formula & case & theory & Bader charge of the reacting Mo atom at the transition state [e] & Bader charge of the reacting O atom at the transition state [e] \\
\hline
(110)-oriented Mo with a (2×1) superstructure of O in threefold hollows (one O per two surface Mo atoms) & reaction H2 → H* + H* (with one H going to the surface's O), slab cell with a surface area of 1.12 nm² & r²SCAN+rVV10 & 0.33 & -1.10 \\